Computed values

When the gas-phase reaction IrCp(CO)(thf) → IrCp(CO) + THF (thf: tetrahydrofuran) is calculated with ωB97M-V//PBE0-D3(BJ) (remark: not checked against measurements; a ground state's spin is unsure), the bond dissociation energy at 298 K (as an enthalpy) is 105.3 kJ mol⁻¹, the Gibbs free energy of reaction at 298 K and 1 bar is 51 kJ mol⁻¹, the Gibbs free energy of reaction at 500 K and 1 bar is 12 kJ mol⁻¹ and the Gibbs free energy of reaction at 700 K and 1 bar is -26 kJ mol⁻¹.
We ran PBEsol on HSE06 geometries on F on C's site next to N on C's site in 4H-SiC in P63mc (4H polytype, charge -1, spin 1/2, on the hexagonal site of C and the quasi-cubic site of C, about C1 symmetry, nucleus: Si with 3 C at 1.88 to 1.96 Å and 1 F at 2.01 Å, with the most spin) (remark: the isotropic part lacks core polarization) and found that its isotropic hyperfine constant a(²⁹Si) is -296 MHz and its ²⁹Si anisotropic HFCC A_aniso (A∥ = A_iso + 2A_aniso) is -23.5 MHz.
When the complex formed by C replacing O and the H interstitial in baddeleyite-type HfO₂ (charge 0, spin 1/2, on the O site with 3 Hf at a mean 2.08 Å, about C1 symmetry, nucleus: O with 4 Hf at 2.12 to 2.25 Å, 2.62 Å from the atom with the most spin) is calculated with HSE06 (remark: this charge is never the stable one), the isotropic ¹⁷O hyperfine constant A_iso is -7.48 MHz, the ¹⁷O dipolar hyperfine coupling T (A∥ = a_iso + 2T) is -3.74 MHz, the e²qQ/h for ¹⁷O is -0.68 MHz, the η is 0.53, the net unpaired spin inside the atomic Voronoi polyhedron is 0.022 electrons and the spin-up minus spin-down s occupation in the atom's PAW sphere is 0.001 electrons.
When the gas-phase DEA reaction BHBr₂ + e⁻ → BBr₂⁻ + H is calculated with r2SCAN-D4//ωB97X-D3(BJ) (remark: not checked against measurements), the thermochemical threshold at 0 K is 2.78 eV.
We ran HSE06 on r2SCAN geometries on an O atom (of a hydroxyl; neighbours Zn at 1.89 Å (which has 4 O), Zn at 1.94 Å (4 O), In at 2.29 Å (6 O); H at 1.002 Å; 1.0 Å from the defect) at interstitial H (charge -1; as a hydroxyl; nearest metals Zn at 2.6 Å, Zn at 2.6 Å, Ga at 2.6 Å, Ga at 2.6 Å and In at 2.9 Å) in non-crystalline In–Ga–Zn oxide with [In]:[Ga]:[Zn] = 1:1:2 (remark: such values missed their lab check; a learned potential made the glass; metals trap two of the electrons, and in HSE06 such forms are almost never as stable as charge +1; includes a lasting rearrangement of the glass) and found that its nuclear quadrupole coupling constant C_Q of ¹⁷O is -4.54 MHz and its quadrupole asymmetry parameter η is 0.38.
We ran HSE06 on r2SCAN geometries on an In atom (bonded to 6 O; 3.68 Å from the defect) at an O vacancy (charge +2; the missing O was bonded to 2 In and 2 Zn; nearest metals Zn at 2.2 Å, Zn at 2.4 Å, In at 2.5 Å, In at 2.7 Å and Ga at 2.9 Å) in amorphous In-Ga-Zn oxide (In:Ga:Zn = 2:1:1) (remark: such values missed their lab check, which had only other elements; a learned potential made the glass; includes a lasting rearrangement of the glass; the sign means little, as η is near 1) and found that its QCC C_Q for In-115 is -147 MHz.
When an In atom (bonded to 5 O; 3.25 Å from the defect) at an O vacancy holding one H (charge +1; as H on metal; the missing O was bonded to 2 In and 2 Zn; nearest metals Zn at 1.9 Å, In at 2.0 Å, In at 2.2 Å, Zn at 2.4 Å and Zn at 3.0 Å) in non-crystalline In–Ga–Zn oxide with [In]:[Ga]:[Zn] = 5:1:6 is calculated with r²SCAN (remark: such values missed their lab check, which had only other elements; a learned potential made the glass), the QCC C_Q for In-115 is -149 MHz and the quadrupole asymmetry parameter η is 0.47.
When Ir replacing In in zincblende AsIn is calculated with r2SCAN+rVV10, the Bader charge on Ir for defect charge state q = +2 is -0.20 e and the Bader charge on Ir for defect charge state q = +1 is -0.22 e.
We ran r2SCAN-D4//ωB97X-D3(BJ) on the gas-phase dissociative ionization e⁻ + SnH2(py) → SnH(py) + H⁺ + 2 e⁻ (py: pyridine) (remark: not checked against measurements) and found that its thermochemical threshold at 0 K is 16.16 eV.
When gaseous Co(PF3)3 (name: tris(trifluorophosphine)cobalt) is calculated with ωB97X-D3(BJ), the Hirshfeld charge of the cobalt atom is -0.11 e, the Hirshfeld charge on each trifluorophosphine ligand is 0.04 e, the Hirshfeld spin on Co is 1.10 and the Hirshfeld spin population on each trifluorophosphine ligand is -0.03.
When a van der Waals stack of 4 WS₂ layers ordered AbA, BcB, CaC, AbA from the bottom up (site letters run upward, cations lowercase and anions uppercase, doped between two symmetric gate electrodes, Fermi statistics at 300 K, nuclei fixed) is calculated with LDA (remark: not checked against measurements), the fraction of the added charge held by layer 1 from the bottom with the stack doped to 0.3×10¹³ electrons per cm² is 0.35, the fraction of the added charge held by layer 2 from the bottom with the stack doped to 0.3×10¹³ electrons per cm² is 0.40, the fraction of the added charge held by layer 3 from the bottom with the stack doped to 0.3×10¹³ electrons per cm² is 0.20, the fraction of the added charge held by layer 4 from the bottom with the stack doped to 0.3×10¹³ electrons per cm² is 0.05, the fraction of the added charge held by layer 1 from the bottom with the stack doped to 1×10¹³ electrons per cm² is 0.34 and the fraction of the added charge held by layer 2 from the bottom with the stack doped to 1×10¹³ electrons per cm² is 0.38.
We ran r²SCAN on monoclinic (P21/c) Hf0.5Zr0.5O2 with Y on 6.25% of the cation sites and compensating vacancies on 1.56% of the O sites (clamped to the polar phase's (001) plane at +3% biaxial strain, in its own lowest orientation, one quasi-random Hf15Zr15Y2O63 cell) (remark: not checked against measurements) and found that its tr(ε^S)/3 (static, relative) is 19.1, its out-of-plane static dielectric constant at constant strain, long and twofold axes lying in the film plane is 20.6, its average high-frequency dielectric constant ε_∞ is 4.60, its lowest principal low-frequency permittivity at constant strain, electronic plus ionic is 16.7, its intermediate principal low-frequency dielectric constant at constant strain, ionic plus electronic is 19.9 and its highest principal static relative permittivity at constant strain is 20.7.
When AsGa in F4̄3m ([111] tensile test at a constant confining pressure of 8 GPa, other stresses relaxed, stress and strain measured from the hydrostatically compressed state) is calculated with r²SCAN, the shortest Ga–As bond length at peak stress among bonds present in the unstrained crystal is 2.41 angstrom and the largest separation of initially neighbouring gallium and arsenic atoms at the highest stress reached is 2.83 angstrom.
We ran DLPNO-CCSD(T)/CBS//B3LYP-D4 plus ωB97M-V/SMD solvation with no outer waters on the aqueous speciation reaction [Zr(OH)₄(H₂O)₂] + HNO₂ = [Zr(NO₂)(OH)₃(H₂O)₂] + H₂O (ligand, in any protonation state: nitrite) (remark: not checked against measurements, and ωB97M-V/SMD's mean absolute error on binding constants is 8.1 log units) and found that its log_10 K (25 °C) is 3.4.
When O-deficient, Y-doped monoclinic HfO₂ (P21/c), 6.25% of cation sites holding Y and 1.56% of O sites empty for charge neutrality (zero external stress, random alloy modelled by one Hf₃₀Y₂O₆₃ SQS) is calculated with HSE06 (remark: not checked against measurements), the minimum pseudocubic lattice parameter is 5.147 angstrom, the length of the middle pseudocubic axis is 5.192 angstrom and the largest pseudocubic lattice parameter is 5.315 angstrom.
We ran rev-vdW-DF2 on an ordered monolayer of the sulfonic acid C8H18O3S (R-SO3H → RSO3* + H*, R = octyl, H* on a surface anion) on bare (1̄11) surface of the monoclinic polymorph of ZrO₂ (2.25 molecules/nm², 1 per cell) and found that its N_gauche in the tails is 0 per cell, its average number of bonds between adsorbate and surface, N_b is 2 per molecule and its mean bond length between adsorbate O and surface Zr is 2.25 angstrom.
When a single gas-phase pair of neutral O and As atoms (lowest state found, E(AB) − E(A) − E(B)) is calculated with scalar-relativistic MP2 (remark: not checked against measurements), the V(r = 0.45 Å) is 733.2 eV, the V(r = 0.5 Å) is 535.7 eV, the V(r = 0.6 Å) is 304.6 eV, the V(r = 0.7 Å) is 183.0 eV, the V(r = 0.8 Å) is 109.8 eV and the V(r = 0.9 Å) is 62.39 eV.
When B19′ CuZr (r2SCAN-relaxed structure, a < b < c) is calculated with r²SCAN (remark: the lattice has imaginary phonons at 295 K in one or more functionals), the average Fermi velocity is 2.86 ×10⁵ m/s.
When the gas-phase ion-pair formation e⁻ + MoMeF2 → MoMeF⁺ + F⁻ + e⁻ is calculated with CCSD(T)//ωB97X-D3(BJ) (remark: not checked against measurements), the thermochemical threshold at 0 K is 10.21 eV.
We ran HSE06 on the complex formed by an O-on-N antisite defect and the H interstitial in N₂OSi₂ in Cmc2₁ (global-minimum configuration found for each charge state) (remark: not checked against measurements) and found that its V_rel (q = 0) is 4.0 Å³, its biaxial strain coefficient of the formation energy, (001) plane, tensile strain positive, charge state q = 0 is -98 meV/% and its dE_f/dε (uniaxial stress ∥ [100], tensile ε > 0, q = 0) is -2 meV/%.
When the reaction Rh(hfac)(CO)2(g) + 15/2 H2O2(g) → Rh(s) + 2 CF2O(g) + 5 CO2(g) + 7 H2O(g) + 2 HF(g) (hfac: hexafluoroacetylacetonate) is calculated with RPBE//rev-vdW-DF2 (remark: this method missed its lab check, putting depositions too far uphill), the reaction energy (electronic) is -25.64 eV, the ΔG_rxn (200 °C, each gas at 1 bar) is -30.92 eV, the ΔG_rxn (300 °C, each gas at 1 bar) is -31.95 eV and the ΔG_rxn (400 °C, each gas at 1 bar) is -32.97 eV.
We ran ωB97M(2) with measured sublimation enthalpies on the reaction Mo(CH2CHCH2)4(g) + 12 H2O2(g) → Mo(s) + 12 CO2(g) + 22 H2(g) (remark: the same calculation in ωB97M-V missed its lab check) and found that its ΔH_r at 298 K is -35.26 eV.
We ran r2SCAN+rVV10 on Zr-doped rocksalt GaN with Zr on 12.5% of cation sites and charge-compensating cation vacancies on 4.17% (zero external stress, random alloy modelled by one Ga₄₀Zr₆N₄₈ SQS) and found that its volume per cation is 19.62 Å³.
When Ag replacing Ga in monoclinic Ga₂O₃ (6-coordinate Ga site, mean Ga–O bond length 2.00 Å, spin-only moments 1 μB (charge +1) and 2 μB (charge 0)) is calculated with HISS, the generalised configuration coordinate offset ΔQ between the +1 and 0 charge states is 1.98 amu^½ Å and the maximum ionic displacement between the +1 and 0 charge states is 0.15 angstrom.